r2SCAN gives In2GaAl2P5 [No. 160] a harmonic average of the effective mass of holes over crystal directions of 0.286 mₑ.
LDA predicts that HfZrNi2Sn2 [R3m] (+1% uniaxial strain along [0001]) has a harmonic average of the effective mass of holes over crystal directions of 0.584 mₑ, an E(ε) − E(0) of 1.055 meV/atom and a uniaxial stress σ (positive in tension) of 1.981 GPa.